We ran HSE06 (partly with r2SCAN force constants) + T-matrix and Boltzmann transport on the Nb_Ga defect in rhombohedral indium gallium zinc oxide (ZnInGaO4) (R3m) (ordered model, q = +2, n_def = 1×10²⁰ cm⁻³, without phonon-carrier scattering) (remark: the same calculation in r2SCAN missed its lab check on dopants that give free carriers; the real, disordered material conducts heat much less well) and found that its mean phonon-defect scattering rate from the mass change alone (1.5 THz) is 0.061 ns⁻¹.